{"compound": "regular Si-Si bond near the SiO2/relaxed Si0.5Ge0.5(001) interface", "system": "0.5 Å into the Si0.5Ge0.5 from interface 1, at a site bonded to 1 Ge + 1 O + 2 Si, Fermi level at the VBM of Si0.5Ge0.5", "method": "r2SCAN meta-GGA", "remark": "one site in one model; not checked against measurements", "formation energy relative to the as-built neutral site at charge 0 [eV]": 0.00}
{"compound": "regular O atom (as a self-trapping site) near the interface of SiO2 on the polar faces of 4H-SiC (model 3)", "system": "1.1 Å into the amorphous SiO2 from interface 1, the Si face, (0001), of 4H-SiC against SiO2, at a site bonded to 2 Si, Fermi level at the VBM of 4H-SiC", "method": "HSE06 hybrid DFT", "remark": "one site in one model; not checked against measurements", "formation energy relative to the as-built neutral site at charge 0 [eV]": 0.00}